DFT results

TaV4 (space group R-3m) was studied in PBEsol (remark: without LO-TO splitting), where its top optical phonon equals 230 cm-1.
Within MACE-MPA-0 (machine-learned potential), corundum-type Ir2O3 (remark: without LO-TO splitting) is found to have a top optical phonon of 505 cm-1.
AlGaNP (space group R3m) was studied in r²SCAN (remark: without LO-TO splitting), where its top optical phonon equals 694 cm-1.
AlIrRuTa (space group Pmmm) was studied in SevenNet-l3i5 (machine-learned potential) (remark: without LO-TO splitting), where its top optical phonon equals 267 cm-1.